Formula & System & Method & Remark & Initial-state contribution to the O 1s binding energy shift from the average over O atoms in the defect-free film [eV] & Initial-state oxygen 1s core-electron binding energy minus that of the same atom without the defect [eV] \\
\hline
amorphous InGaZnO4 of low density (5.24 g/cm³) & O atom (bonded to 2 In, 1 Ga and 1 Zn; 3.07 Å from the defect) at an O vacancy holding two H (charge +2; as one H on metal and a hydroxyl; the missing O was bonded to 2 In and 2 Zn; nearest metals In at 2.0 Å, In at 2.2 Å, Zn at 2.2 Å, Zn at 2.3 Å and Ga at 3.4 Å) & r²SCAN & not checked against measurements; a learned potential made the glass; without the cell's charged background, about 0.2 eV higher per unit of positive charge; with the core hole its sign may differ & 0.23 & 0.14 \\